hydroxylated wurtzite ZnO(0001) with a bridging OH density of 5.6 × 10¹⁴ cm⁻², surface Zn atom (bonded to 3 O, and to Cl of the adsorbate; 1.3 Å below the adsorbate-free surface's top heavy atom) beside reacted AlMe2Cl (split into C2H6Al (on O) and Cl (on Zn)), surface coverage 0.92 nm⁻²
functional: r2SCAN ΔSCF on r2SCAN+rVV10 geometries
remark: its lab check passed, but had no case like this; the slab has an unscreened polarization field; other products may be lower
final-state (screening) part of the Zn 2p3/2 shift (relative to the substrate's own line): 0.11 eV